Computed values

formula; space group; case; theory; remark; surface energy γ [J/m²]; lab value
MgGeO3; C2/m; (100) facet, 11.6 Å thick film; MACE-MPA-0 (machine-learned potential); -; 0.68; -
GaP; R-3m; (0001) facet, 19.3 Å thick film; PET-OMAD-S (machine-learned potential); -; 1.20; GaP (zinc-blende, F-43m): surface energy = 1.9 J/m² ((110) face)
Mo3W; Immm; (010) facet, 4.4 Å thick film; DFT (LDA); doubtful: it includes the strain energy of another functional's geometry; 3.18; -
Ru2NbTa; P4/mmm; (110) facet, 8.5 Å thick film; PET-MAD-S 1.6 (machine-learned potential); -; 2.63; -
VTaNbC3; Imm2; (010) surface, 4.4 Å film; DFT (LDA); doubtful: it includes the strain energy of another functional's geometry; 2.05; -
orthorhombic PtSi; -; (010) facet, 9.0 Å thick film; DFT-r2SCAN; doubtful: it includes the strain energy of another functional's geometry; 1.58; -
CrB-type CaSi; -; (100) facet, 13.5 Å thick film; PET-MAD-S 1.6 (machine-learned potential); -; 1.16; -
PdAuSn2; P-3m1; (10-10) surface, 3.7 Å film; DFT-PBE; -; 0.62; -
B1 PbS; -; (110) facet, 4.2 Å thick film; DFT-PBEsol; -; 0.28; -
NiB; Cmcm; (100) facet, 7.2 Å thick film; BLYP; doubtful: it includes the strain energy of another functional's geometry; 1.57; -
MoW2Si6; C222; (001) facet, 6.6 Å thick film; PET-OMat-S (machine-learned potential); -; 1.81; -
AlIn2P2As; Imm2; (100) facet, 8.3 Å thick film; DFT-PBE; -; 0.61; -
Au2O3; Fdd2; (010) facet, 12.8 Å thick film; PBE+D3; doubtful: it includes the strain energy of another functional's geometry; 1.49; -
Al4GaAsSb4; P1; (010) facet, 4.3 Å thick film; PET-OMat-S+D3(BJ) (machine-learned potential); -; 0.66; -
NiPtSi2; Pmn2_1; (010) facet, 10.8 Å thick film; DFT-PBE; -; 1.71; -
NbAlO4; Pbcn; (010) facet, 11.3 Å thick film; DFT-PBEsol; -; 1.15; -